3C-SiC (F-43m) with Ga on 3.12% of the C sites (1.5×10²¹ cm⁻³), periodic array of neutral dopants, at the undoped r2SCAN lattice, no spin-orbit coupling
functional: TASK on r2SCAN geometries
remark: not checked against measurements; the valence band edge is ill-defined
computed mean energy of the majority-spin Ga p level in the gap (above the valence band edge): 0.83 eV
computed bottom of the majority-spin Ga p level in the gap (above the valence band edge): 0.48 eV
computed top of the majority-spin Ga p level in the gap (above the valence band edge): 1.09 eV
filling of the majority-spin Ga p level in the gap: 100 %
share on Ga of the majority-spin Ga p level in the gap: 30 %